crystal & theory & average distance from Cu to its 10 nearest neighbors [angstrom] \\
\hline
η2-CuAl & DFT-PBE & 2.582 \\